First-principles data

When an interstitial O2 molecule in amorphous InGaZnO4 (cooled at 270 K/ps) (charge -1, as a superoxide ion, with O bonded to In at 2.57 Å, In at 2.58 Å, and O bonded to Zn at 2.27 Å, In at 2.37 Å) is calculated with r²SCAN (remark: a learned potential made the glass), the O-O bond length is 1.331 Å, the highest harmonic wavenumber of the defect's atoms, with the host held is 1147 cm-1 and the mean Bader charge of that O is -0.41 e. We ran r²SCAN on self-trapped holes (a peroxide at charge +2) in amorphous In-Ga-Zn oxide (In:Ga:Zn = 1:1:2) (charge +2, as a peroxide ion, with O bonded to Ga at 1.95 Å, Zn at 2.15 Å, and O bonded to Ga at 1.98 Å, Zn at 2.16 Å) (remark: a learned potential made the glass; the holes would rather be in the valence band) and found that its O-O bond length is 1.499 Å, its highest harmonic wavenumber of the defect's atoms, with the host held is 842 cm-1 and its mean Bader charge of that O is -0.73 e. We ran r²SCAN on molecular O2 at an interstitial site in a-In2O3 (charge -1, as a superoxide ion, with O bonded to In at 2.18 Å, In at 2.30 Å, and O bonded to In at 2.58 Å, In at 2.62 Å) (remark: a learned potential made the glass) and found that its O-O bond length is 1.332 Å, its highest harmonic wavenumber of the defect's atoms, with the host held is 1113 cm-1 and its mean Bader charge of that O is -0.42 e. We ran r²SCAN on interstitial O2 in an amorphous In–Ga–Zn oxide with atomic ratio In:Ga:Zn = 10:1:1 (charge 0, as a triplet O2 molecule, with O bonded to In at 2.64 Å, and O bonded to no metal) (remark: a learned potential made the glass) and found that its O-O bond length is 1.208 Å, its highest harmonic wavenumber of the defect's atoms, with the host held is 1545 cm-1 and its mean Bader charge of that O is -0.07 e.